r2SCAN+rVV10 gives C_Se in ordered GeSe₀.₂₅S₀.₇₅ [P1̄, No. 2] (ordered phase of the alloy) (remark: this charge state isn't settled) a r_min(C–Ge), charge state q = 0 of 1.96 Å, a carbon displacement from the lattice site in the 0 charge state of 0.37 Å, a r_min(C–Ge), charge state q = -2 of 2.04 Å and a carbon displacement from the lattice site in the -2 charge state of 0.26 Å.